AgZnCo2F8 (Cmmm) by r²SCAN+U → T_CW -45 K
La3MgO (Imm2) by r²SCAN+rVV10 → unscreened intraband plasma energy 2.85 eV, lowest principal unscreened plasma frequency 2.53 eV, lowest-energy plasmon 7.36 eV, −ε_1/ε_2 at 633 nm 0.45, fraction of incident sunlight absorbed by an opaque specimen 40 %, luminous transmittance T_lum for a 10 nm thin film 33 %
PS2 (C2) by r²SCAN+rVV10 shifted to the HSE06 gap → direct absorption edge (α = 1 μm⁻¹) 3.11 eV, theoretical offset of the absorption onset above the band gap 0.36 eV, direct absorption edge (α = 10 μm⁻¹) 3.41 eV, 589 nm absorption coefficient due to k-conserving transitions 0.00 per μm, ideal solar cell efficiency for a 0.5 μm thick absorber with direct absorption only 3.1 %
Pd2Zn3Al2 (C2/m) by r²SCAN → elastic constant C11 234 GPa, elastic constant C12 113 GPa, elastic constant C13 71.1 GPa, elastic constant C22 163 GPa, elastic constant C23 140 GPa, elastic constant C33 193 GPa
Pt6Zn5Al (Immm) by r²SCAN → DOS at the Fermi level (SOC included) 0.18 per eV per atom, E_coh with spin-orbit coupling 4.17 eV per atom
LiCeSbO (P4/nmm) by r²SCAN → Ce 5d contribution to N(E_F) in states per eV per Ce atom 0.096, Ce 4f contribution to N(E_F) in states per eV per Ce atom 1.52, Sb 5s contribution to N(E_F) in states per eV per Sb atom 0.019, Sb 5p contribution to N(E_F) in states per eV per Sb atom 0.59, O 2p contribution to N(E_F) in states per eV per O atom 0.046
Pa2N3Cl (C2/m) by r²SCAN+SOC → valence-band spin splitting Δ_v 0.00 meV, k-linear spin-splitting coefficient of the valence band 0.00 eV Å, spin splitting of the conduction band 0.00 meV, spin-splitting coefficient α for conduction electrons 0.00 eV Å
Mg3FeO4 (P-1) by r²SCAN+U shifted to the HSE06 gap → n(589 nm) at 10° from c 1.83, principal refractive index at 589 nm (41° from a) 1.85, principal refractive index at 589 nm (42° from b) 1.87
FeNiPt2 (Cmmm) by r²SCAN → atomic volume 13.5 Å³/atom
Ba4GaTaO8 (Cmmm) by HSE → theoretical E_gap 4.84 eV
K2PaIrO6 (Fm-3m) by r²SCAN → atomic volume 14.0 Å³/atom
beryllium selenide (P-3m1) by r²SCAN+rVV10 → Be-site V_zz 0.10 ×10²¹ V/m², (V_xx − V_yy)/V_zz at the Be site 0.00, Be NQCC (absolute value) 0.127 MHz, maximum beryllium nuclear quadrupole resonance (NQR) frequency 0.064 MHz, Se-site V_zz 0.56 ×10²¹ V/m², (V_xx − V_yy)/V_zz at the Se site 0.00
Rb4K3F8 (C2/m) by r²SCAN → 4p-projected electron count per Rb site in the occupied bands 5.9, occupied Rb 4p band centre relative to E_F -7.15 eV, 3p-projected electron count per K site in the occupied bands 6.0, occupied K 3p band centre relative to E_F -10.11 eV, 2p-projected electron count per F site in the occupied bands 5.8, occupied F 2p band centre relative to E_F -0.58 eV
Ru3RhAl4 (I4/mmm) by r²SCAN → interband part of Im ε(ω) at a photon energy of 0.5 eV 51, interband part of Im ε(ω) at a photon energy of 0.75 eV 12, interband part of Im ε(ω) at a photon energy of 1 eV 5.3, interband part of Im ε(ω) at a photon energy of 1.25 eV 3.3, interband part of Im ε(ω) at a photon energy of 1.5 eV 2.7, interband part of Im ε(ω) at a photon energy of 2 eV 5.2
FeMoSbO6 (P42nm) by r²SCAN+U → 5p-projected electron count per Sb site in the occupied bands 1.0, occupied Sb 5p band center relative to the valence band maximum -6.66 eV, 2p-projected electron count per O site in the occupied bands 5.0, occupied O 2p band center relative to the valence band maximum -4.45 eV
LaCoAg (Pmma) by r²SCAN → Co NQCC (absolute value) 10.9 MHz, maximum cobalt nuclear quadrupole resonance (NQR) frequency 2.33 MHz, Ag-site V_zz -8.89 ×10²¹ V/m², (V_xx − V_yy)/V_zz at the Ag site 0.99